Simulation summary

- ZrN (zirconium nitride) [P63/mmc, No. 194], -1.5% (11-20) biaxial strain, out-of-plane dimension fixed: PBEsol lowest optical phonon at the zone centre (negative if imaginary) 193.1 cm⁻¹
- MgS3Zn2 [P3m1, No. 156], +2% equibiaxial strain in (0001): LDA lattice constant a 3.876 Å, lattice constant c 9.242 Å, density 3.469 g/cm³, mean distance to the nearest neighbour 2.319 Å, shortest distance from Zn to its first shell of neighbours 2.294 Å, longest distance from Zn to its first shell of neighbours 2.343 Å